At the GGA-PBEsol level, La18Ir3CoNi2 in P-1 shows a mean density of states in a window of roughly ±0.4 eV centred on EF of 1.258 states/eV per atom and a mixing enthalpy with respect to R-3 La6IrCo and R-3 La6IrNi of -0.064 meV atom⁻¹.
According to r²SCAN, stannous monofluorophosphate in P2_1/c has a calculated lowest direct band-gap energy E_dir of 3.745 eV.
According to optB86b-vdW, NaCaCrH6 in F-43m has a max. atomic spin moment ms of 2.758 μ_B.
At the r²SCAN level, a CoCu5Al(100) slab in I4mm (5.2 Å thick film) shows an average distance from each atom to its closest neighbor of 2.450 angstrom and a shortest interatomic distance d_min of 2.377 angstrom.
According to r²SCAN, Pt13Ag3 in P-6m2 has a lattice parameter a of 5.569 angstrom and a lattice parameter c of 9.286 angstrom.
According to GGA-PBEsol, Na2ScSbSe3S in Pm has an average distance d_avg from Se to the 6 nearest atoms of 2.877 angstrom and an average distance d_avg from S to the 6 nearest atoms of 2.817 angstrom.
According to r²SCAN, Si at the C position (Si_C) in Sr2IrAuC in P4/mmm (1 out of 6) has a ΔE_sub of 1.23 eV.
According to r²SCAN, Cu at the Si position (Cu_Si) in andalusite (Al2SiO5) (1 out of 4) has a M_tot per cell of 3 μ_B and a max. atomic spin moment ms of 1.117 μ_B.
At the N12 level, a neutral Cu-on-Ru antisite in RuCuAl6 in P2/m (32-atom cell, from the pure elements) shows a ΔEf of 1.01 eV.
According to r²SCAN, a TiPtAu(110) slab in I4mm (11.8 Å thick film) has an electron work function of 4.78 eV.
According to r²SCAN, a sodium aluminum iodide(100) slab in I-4 (17.8 Å thick film) has a calculated energy gap of 4.40 eV.
At the r²SCAN+D3(BJ)-ATM level, Mo6C2AsP in Amm2 (remark: doubtful: the cell and its end members may not have kept one structure) shows a mixing enthalpy with respect to Cmcm Mo3CAs and Cmcm Mo3CP of 7.747 meV atom⁻¹.
At the HSE06@PBE level, a sheet of W3MoS7Se in Pm (1 layer) shows a calculated lowest direct band-gap energy E_dir of 2.242 eV.
At the GGA-PBEsol level, Hg at the Ga position (Hg_Ga) in Mn3GaC in R-3m (1 out of 7) shows a ΔE_sub of 1.41 eV.
According to r²SCAN+D3(BJ), Ge substituting for As (next to 2 Al and 2 Ga) in Ga5Al3As2Sb6 in Pm (1 in 4) (remark: doubtful: it includes the strain energy of another functional's geometry) has a ΔE_sub of 1.24 eV.
According to HSE, HfTi2Rh4In in C2/m (remark: doubtful: it includes the strain energy of another functional's geometry) has a mixing enthalpy with respect to R-3m Hf3Rh4In and R-3m Ti3Rh4In of 29.02 meV atom⁻¹.
At the MS1 level, the (010) surface of Sr2ScSbO6 in P21/c (11.4 Å film) (remark: doubtful: it includes the strain energy of another functional's geometry) shows a surface energy of 1.39 J/m².
At the GGA-PBEsol level, an Ir2Al8Ge(010) slab in C2/m (21.4 Å thick film) shows a surface energy of 1.44 J/m².
According to r²SCAN+D3(BJ)-ATM, a neutral C interstitial in V3Pd2 in I4/mmm (25-atom cell) has a mean density of states in a window of roughly ±0.4 eV centred on EF of 0.822 states/eV per atom.
According to OFR2, Fe at the Ni position (Fe_Ni) (site 3 of 5) in TaMn3Ni12 in P4/mmm (x_Fe = 8.33%) has a mean density of states in a window of roughly ±0.4 eV centred on EF of 0.830 states/eV per atom, a spin polarization near EF of 5.71 %, a M_tot per cell of 16 μ_B and a max. atomic spin moment ms of 3.462 μ_B.
At the GGA-PBEsol level, an Ag3Zn4Al4(100) slab in P-1 (9.4 Å thick film) shows a surface energy of 1.12 J/m².
According to HISS, the (10-10) surface of La3Pt2CuIn3 in P-62m (6.7 Å film) has an electron work function of 2.64 eV.
According to DFT-LDA, a neutral Na vacancy (V_Na) in rhombohedral sodium azide (simulation box of 32 atoms) (remark: doubtful: the moment doesn't fit the electron count, so bands are partly filled on this k-mesh) has a M_tot per cell of 0.895 μ_B and a max. atomic spin moment ms of 0.066 μ_B.
According to r²SCAN, a Ca2N2I(010) slab in C2/c (8.1 Å thick film) has a surface energy of 0.51 J/m².